{"compound": "pristine α-Al₂O₃(0001)", "system": "Cl atom (bonded to W; Cl-W 2.29 Å) of intact adsorbed WOCl4, adsorbate coverage of 0.73 per nm²", "method": "r2SCAN ΔSCF on r2SCAN+rVV10 geometries", "remark": "its lab check passed, but had no case like this; partly dissociated, with a bond stretched by over 18%; at best metastable, as a reacted form is lower; a bond of the surface opens; less sure, as electrons probably drifted into a level that the hole pulls down", "EB(Cl 2p3/2) (adsorbate-free surface E_vac = 0, calibrated to one experimental line) [eV]": 204.42}
{"compound": "bare (10-10) surface of GaN", "system": "ordered monolayer of the thiol C11H24OS (R-SH → RS* + H*, R = 11-hydroxyundecyl, H* on a surface anion)", "method": "r2SCAN+rVV10 on rev-vdW-DF2 geometries", "remark": "this kind of calculation missed its lab check", "surface density that minimises the energy per adsorbed molecule (2.43, 3.04 and 4.06 compared) [molecules/nm²]": 4.06}
{"compound": "amorphous In-Ga-Zn oxide (In:Ga:Zn = 2:1:3)", "system": "O atom (bonded to 2 In and 1 Zn; to 3 In and 1 Zn without the defect; 3.57 Å from the defect) at an O vacancy (charge 0; the missing O was bonded to 2 In and 1 Zn; nearest metals Zn at 1.3 Å, In at 2.1 Å, In at 2.2 Å, Ga at 2.9 Å and Ga at 3.0 Å)", "method": "LAK on r2SCAN geometries", "remark": "such values missed their lab check; a learned potential made the glass", "NQCC C_Q for ¹⁷O [MHz]": 4.13}
{"compound": "amorphous SiO2 with 4.1 OH per nm²", "system": "reaction (O)2BCl* + H2O → (O)2B(OH)* + HCl (co-reactant's ligand exchange; following O-H* + BCl3 → O-BCl2* + HCl and then O-H* + O-BCl2* → (O)2BCl* + HCl; the grafted B is bonded to two O of the surface), 1.45 nm² cell", "method": "RPBE//r2SCAN+rVV10", "remark": "not checked against measurements; one patch of a glass that a learned potential made", "adsorption energy E_ads of the reactant (negative = exothermic) [eV]": 0.37, "reaction energy after byproduct desorption, relative to the separated reactants [eV]": -0.26, "net energy change from isolated reactants to isolated products at the most favorable site examined [eV]": -0.61, "energy of reaction with all products still adsorbed, relative to the isolated reactants [eV]": -0.24, "gaseous product desorption energy [eV]": -0.02}
{"compound": "antipolar Pbca Hf₀.₅Zr₀.₅O₂ co-doped with 3.12% Al and 3.12% Sc on the cation sublattice and charge-compensated by 1.56% vacancies on the O sublattice", "system": "no applied stress, one SQS realization with cell contents Hf₁₅Zr₁₅AlScO₆₃", "method": "DFT (PBEsol)", "remark": "not checked against measurements", "shortest cell edge in the pseudocubic setting [angstrom]": 5.000, "intermediate-length cell edge in the pseudocubic setting [angstrom]": 5.056, "largest pseudocubic lattice parameter [angstrom]": 5.216}
{"compound": "single Zn atom adsorbed on the bare Ta-terminated θ-TaN(0001) surface", "system": "prior to any reaction with the substrate", "method": "RPBE", "remark": "the same calculation in r2SCAN+rVV10 missed its lab check", "E_bind vs. free atom (> 0 if bound) [eV]": 1.40}
{"compound": "4H-SiC", "space_group": "No. 186", "system": "osmium incorporated on the silicon sublattice, 4H polytype, charge +1, spin 1/2, on the quasi-cubic site of Si, about Cs symmetry, nucleus: Si with 4 C at 1.87 to 1.90 Å, 3.14 Å from the atom with the most spin, mean of 2 alike", "method": "HSE06 hybrid DFT", "remark": "the isotropic part lacks core polarization", "isotropic ²⁹Si hyperfine parameter A_iso [MHz]": -25.0, "anisotropic part b of the silicon-29 hyperfine interaction (where A∥ = a + 2b) [MHz]": -3.40}
{"compound": "MgZnO2 (Pmc21) with Sb on 12.5% of the Zn sites (2.6×10²¹ cm⁻³)", "system": "ordered alloy, periodic array of neutral dopants, at the undoped r2SCAN lattice, site symmetry m, no spin-orbit coupling", "method": "TASK on r2SCAN geometries", "remark": "not checked against measurements; the host is distorted throughout the cell; another form is close in energy, and other methods may prefer it", "calculated lowest maj.-spin in-gap IB mean energy, E − E_VBM [eV]": 1.03, "calculated onset of the lowest majority-spin impurity band in the gap relative to E_VBM [eV]": 0.79, "calculated EIB,top − E_VBM for the lowest majority-spin in-gap impurity band [eV]": 1.12, "electron occupancy of the lowest spin-up (majority) impurity band in the gap [%]": 100, "Sb weight of the lowest majority-spin impurity band in the band gap [%]": 24, "projection onto Sb's neighbours of the lowest-lying spin-majority in-gap impurity band [%]": 61}
{"compound": "zinc-blende GaAs", "space_group": "F-43m", "system": "S on As's site next to a vacancy of Ga, charge 0, spin 1, about Cs symmetry, nucleus: As with 4 Ga at 2.45 to 2.48 Å, 4.09 Å from the atom with the most spin, mean of 2 alike", "method": "HSE06 hybrid DFT", "remark": "the ground state is unsure", "⁷⁵As nuclear quadrupole coupling constant [MHz]": 16.0, "EFG asymmetry parameter η": 0.43, "atomic spin population (Voronoi partitioning) [electrons]": 0.044, "site-projected net spin of s character (PAW sphere) [electrons]": 0.001, "p-projected spin magnetization within the atom's PAW sphere [electrons]": 0.026}
{"compound": "a-InGaZnO (In:Ga:Zn = 2:3:1)", "system": "O atom (bonded to 2 In, 1 Ga and 1 Zn; 2.88 Å from the defect) at interstitial H (charge -1; as a hydroxyl; nearest metals Zn at 2.2 Å, In at 2.4 Å, In at 2.6 Å, In at 2.8 Å and Ga at 3.3 Å)", "method": "r2SCAN meta-GGA", "remark": "not checked against measurements; a learned potential made the glass; metals trap two of the electrons, and in HSE06 such forms are almost never as stable as charge +1; without the cell's charged background, about 0.2 eV higher per unit of positive charge; with the core hole its sign may differ", "initial-state O 1s core-level shift (CLS) from the mean O binding energy in the defect-free film [eV]": -0.09, "initial-state oxygen 1s core-electron binding energy minus that of the same atom without the defect [eV]": 0.01}
{"compound": "2H-phase MoS₂ (P63/mmc) with 2% Zr-for-Mo substitution (dopant concentration 3.7×10²⁰ cm⁻³)", "system": "bulk layered material, ordered neutral dopants, lattice constants fixed at pristine r2SCAN+rVV10 values, SOC neglected", "method": "LAK on r2SCAN+rVV10 geometries", "remark": "not checked against measurements; its carriers just fill a band of the ordered array, and might be free in a random alloy", "energy shift on doping of the lowest component of the split conduction band minimum [eV]": 0.014, "Bloch spectral weight of the lowest-lying level of the split CB edge [%]": 82, "shift of the second-lowest split CBM level upon doping [eV]": 0.067, "spectral weight of the second-lowest sublevel of the split CBM [%]": 15}
{"compound": "reaction PtCl2(CO)2* + H* → PtCl(CO)2* + HCl* on Si-terminated PtSi(011) (axes b < a < c) precovered with 2.5 H per nm²", "system": "1.58 nm² surface supercell", "method": "RPBE//rev-vdW-DF2", "remark": "a pose with a barely broken bond is lower; an adsorbed state may be short-lived; it may split as it lands; the barrier may be too high, as the path starts above the reactants' lowest state", "E_act vs. separately adsorbed reactants [eV]": 1.04}
{"compound": "amorphous In-Zn oxide (In:Zn = 1:5)", "system": "Zn atom (with a share of the trapped electrons; neighbours O at 1.92 and 1.98 Å; nearest metal Zn at 2.49 Å; 3.0 Å from the defect) at interstitial H (charge -1; as a hydroxyl; nearest metals Zn at 2.4 Å, Zn at 2.4 Å, Zn at 2.4 Å, Zn at 2.6 Å and Zn at 2.7 Å)", "method": "LAK ΔSCF on r2SCAN geometries", "remark": "not checked against measurements; a learned potential made the glass; metals trap two of the electrons, and in HSE06 such forms are almost never as stable as charge +1; includes a lasting rearrangement of the glass; without the cell's charged background, about 0.2 eV higher per unit of positive charge", "XPS chemical shift ΔEb of the Zn 2p level relative to its mean in the defect-free film [eV]": 0.70}
{"compound": "monoclinic Ga₂O₃", "system": "strontium incorporated on the gallium sublattice, charge 0, spin 1/2, on the Ga site with 6 O at a mean 2.00 Å, about C1 symmetry, nucleus: Ga with 6 O at 1.93 to 2.09 Å, 2.09 Å from the atom with the most spin", "method": "DD-PBE0 on HSE06 geometries", "remark": "a lower, rearranged state exists; the isotropic part lacks core polarization", "⁶⁹Ga isotropic hyperfine coupling [MHz]": -32.0, "⁶⁹Ga anisotropic hyperfine parameter b (A∥ = a + 2b) [MHz]": 0.49}
{"compound": "SiO₂/strained-Si₀.₇₅Ge₀.₂₅(110) (in-plane lattice constant of Si)", "system": "O atom (bonded to 1 Si at 1.60 Å and 1 P at 1.60 Å with an angle of 148°; bonded to the added P; 3.0 Å into the amorphous SiO2 from the interface) at a Si dangling bond (backed by three O) with P in place of the Si (charge 0; 4.3 Å into the amorphous SiO2 from the interface) in a stack", "method": "HSE06 ΔSCF", "remark": "atoms' shifts narrowly missed their lab check; one small model of the interface", "change in the same atom's O 1s binding energy on introducing the defect [eV]": 0.00}
{"compound": "cubic Y₂O₃", "space_group": "No. 206", "system": "tin incorporated on the yttrium sublattice, Y site type: 6 × O at mean 2.28 Å, spin polarization 0 μB at q = -1 and 1 μB at q = -2", "method": "DD-r2SCAN", "remark": "one charge is never the lowest (negative U)", "(1−/2−) charge transition level above the VBM [eV]": 6.10, "(1−/2−) charge transition level below the CBM [eV]": 0.72}
{"compound": "adsorbed BHF₂ on Rh(100)", "method": "optB88-vdW//rev-vdW-DF2", "remark": "the same calculation in rev-vdW-DF2 missed its lab check on binding energies; some starts fell apart, so it may be short-lived", "harmonic Gibbs free energy of adsorption at 10 Pa and 200 °C [eV]": 0.87, "harmonic Gibbs free energy of adsorption at 10 Pa and 300 °C [eV]": 1.06, "harmonic Gibbs free energy of adsorption at 10 Pa and 400 °C [eV]": 1.25}
{"compound": "aqueous cleavage of the Si-Si bond of Si(OH)3-SiH2CH3 (a cluster model of carbon-doped silicon) by F⁻", "system": "3 additional explicit water molecules, 1 M etchant, associative pathway, not the lowest path found", "method": "PBE0-D3(BJ)/SMD//B3LYP-D4", "remark": "this method missed its lab check", "activation free energy at 25 °C (largest rise from the reactants or any earlier minimum) [kJ/mol]": 80.5}
{"compound": "amorphous In-Ga-O with In:Ga = 2:1", "system": "In atom (neighbours O at 2.10, 2.11, 2.17, 2.27 and 2.35 Å; H at 1.89 Å; nearest metal Ga at 3.16 Å; 1.89 Å from the defect) at an O vacancy holding one H (charge +1; as H on metal; the missing O was bonded to 3 In and 1 Ga; nearest metals In at 2.2 Å, In at 2.2 Å, In at 2.2 Å, Ga at 2.3 Å and Ga at 4.0 Å)", "method": "LAK ΔSCF on r2SCAN geometries", "remark": "not checked against measurements; a learned potential made the glass; without the cell's charged background, about 0.2 eV higher per unit of positive charge", "XPS chemical shift ΔEb of the In 3d level relative to its mean in the defect-free film [eV]": 0.03}
{"compound": "AlN", "space_group": "No. 186", "system": "(10-10) cleavage with Se replacing N atoms at the fracture plane, hexagonal wurtzite, selenium sheet concentration 1.62 atoms per nm² or 1 for every 4 primitive 2D cells, uncharged cell, split between atomic planes spaced 1.79 Å, each surface exposing both Al and N", "method": "r2SCAN meta-GGA", "energy per unit area to pull the two halves far apart without relaxation [J/m2]": 4.965}
{"compound": "a-InGaZnO (In:Ga:Zn = 1:3:6)", "system": "O atom (bonded to 2 Ga and 1 Zn at 1.82 to 2.02 Å), quenched sample no. 8, free of defects", "method": "r2SCAN meta-GGA", "remark": "such values missed their lab check; a learned potential made the glass", "NQCC C_Q for ¹⁷O [MHz]": 5.78, "EFG asymmetry parameter η": 0.55}
{"compound": "one Mo atom on a perfect, vacancy-free 1T-SnS₂ ML sheet (freestanding)", "method": "RPBE on r2SCAN+rVV10 geometries", "remark": "not checked against measurements; assumes that the spin changes freely; a lower state that displaces an atom of the sheet isn't counted", "penetration barrier through the sheet from the most stable site [eV]": 2.11}
{"compound": "gaseous Ru(allyl)Cl(CO)", "system": "name: (allyl)(carbonyl)chlororuthenium", "method": "binary-encounter-Bethe (BEB) theory on G0W0 levels//ωB97X-D3(BJ)", "remark": "not checked against measurements", "total ionization cross section at an incident electron energy of 10 eV [Å²]": 0.325, "total ionization cross section at an incident electron energy of 12 eV [Å²]": 1.39, "total ionization cross section at an incident electron energy of 15 eV [Å²]": 3.72, "total ionization cross section at an incident electron energy of 20 eV [Å²]": 8.00, "total ionization cross section at an incident electron energy of 30 eV [Å²]": 14.2, "total ionization cross section at an incident electron energy of 50 eV [Å²]": 19.3}
{"compound": "clean (100) surface of TiN", "system": "one impact of a neutral 50 eV Ar atom, incident at 55° from the normal, on a line that passes 1.89 Å from N at the top and 1.72 Å from Ti 0.2 Å below the top, slab at 0 K, depths below the host's highest atom, negative above it", "method": "r2SCAN molecular dynamics", "remark": "one trajectory, not a mean", "projectile kinetic energy at 0.8 fs [eV]": 50.03, "projectile kinetic energy at 5 fs [eV]": 49.98, "projectile kinetic energy at 9.2 fs [eV]": 49.95, "projectile kinetic energy at 13.4 fs [eV]": 49.85, "projectile kinetic energy at 17.6 fs [eV]": 49.40, "projectile kinetic energy at 21.8 fs [eV]": 48.18}
{"compound": "PtAl2", "space_group": "Fm-3m", "system": "Li migration by the vacancy mechanism, on Al's site, paired with a vacancy of Al", "method": "r2SCAN meta-GGA", "remark": "not checked against measurements; activation energies built on it missed their lab check", "3D migration barrier [eV]": 0.98, "energy of the highest solute–vacancy exchange transition state above the lowest-energy solute–vacancy pair [eV]": 0.22}
{"compound": "HfS₂, P-3m1 phase, with 11.1% of Hf replaced by Re (1.7 × 10^21 cm^-3)", "system": "bulk layered material, ordered neutral dopants, lattice constants fixed at pristine r2SCAN+rVV10 values, SOC neglected", "method": "HSE06 on r2SCAN+rVV10 geometries", "remark": "not checked against measurements", "mean energy of the lowest majority-spin Re d level in the valence band (above the valence band edge) [eV]": -0.470, "bottom of the lowest majority-spin Re d level in the valence band (above the valence band edge) [eV]": -0.570, "top of the lowest majority-spin Re d level in the valence band (above the valence band edge) [eV]": -0.380, "filling of the lowest majority-spin Re d level in the valence band [%]": 100, "share on Re of the lowest majority-spin Re d level in the valence band [%]": 43}
{"compound": "dissociation of adsorbed CH₃CH₂CH₃ into adsorbed CH₃CH₂CH₂ and H on the Co/Si-terminated CoSi₂(110) surface", "method": "rev-vdW-DF2", "remark": "not checked against measurements", "surface reaction energy ΔE, each adsorbate in its own cell [eV]": 0.08}
{"compound": "sphalerite-type GaN with Zn and Ge occupying 12.5% and 12.5% of the cation sublattice, respectively", "system": "no applied stress, one SQS realization with cell contents Ga₃₆Zn₆Ge₆N₄₈", "method": "r2SCAN+rVV10", "effective CN of Ga": 4.0, "mean bond length around Ga [angstrom]": 1.941, "effective CN of Ge": 3.9, "mean bond length around Ge [angstrom]": 1.875, "effective CN of Zn": 4.0, "mean bond length around Zn [angstrom]": 2.013}
{"compound": "amorphous SiOₓ with x = 1.75 (modelled as Si40O70)", "system": "reaction Si-Si + NH3 → Si-NH2 + H-Si of one molecule with one Si-Si bond, at one 2.3 Å bond picked for a low product, with the attacked Si bonded to 3 O and 1 Si, and the leaving Si to 3 O and 1 Si at angles of 110°, 110° and 111° to the bond", "method": "r2SCAN+rVV10", "remark": "not checked against measurements; the glass is a bond-switching model", "reactant complex energy with respect to the isolated molecule and the empty glass [eV]": -0.11}
{"compound": "interstitial H atom near the interface of a HfO₂ layer on Si(001)", "system": "0.7 Å into the amorphous HfO2 from interface 1, the upper (001) face of Si against HfO2, bonded to 1 O at charge +1, bonded to 1 Hf + 1 Si at charge -1", "method": "HSE06 hybrid DFT", "remark": "one site in one model; its rebonding leaves an atom further out short of a bond; this method missed its lab check", "isotropic 29Si hyperfine parameter at the most spin-polarized atom in charge state 0 [MHz]": -258.1}
{"compound": "the reaction CH3O* → CH3* + O* on Hf/N-terminated HfN(100)", "method": "harmonic transition-state theory on RPBE//rev-vdW-DF2", "log10 of the forward rate coefficient in s⁻¹ at 200 °C": -9.4, "log10 of the forward rate coefficient in s⁻¹ at 300 °C": -5.6, "log10 of the forward rate coefficient in s⁻¹ at 400 °C": -3.0, "log10 of the reverse rate constant in s⁻¹ at 300 °C, per site at unit coverages": -12.7}
{"compound": "vitreous Al₂SiO₅", "system": "reaction Si-O + H2 → Si-H + H-O of one molecule with one Si-O bond, attack on Si bonded to 4 O, cleaving one typical 1.61 Å bond to O that bridges 2 Si at 144°", "method": "r2SCAN+rVV10", "remark": "this method missed its lab check on reaction energies; a learned potential made the glass; the search is unsure in glasses with a metal", "ΔG_rxn (25 °C, each gas at 1 bar) [eV]": 2.09, "ΔG_rxn (400 °C, each gas at 1 bar) [eV]": 2.58, "ΔG_rxn (900 °C, each gas at 1 bar) [eV]": 3.25}